Simulation summary

Compound, Symmetry, Case, Method, Defect formation energy [eV]
SrSnS2, #31, "neutral V_Sn, 32-atom supercell, referenced to the pure elements", GGA-PBEsol, 1.1
Rb5H3Cl2, #12, "neutral V_Cl, 30-atom supercell, referenced to the pure elements", GGA-PBEsol, 4.4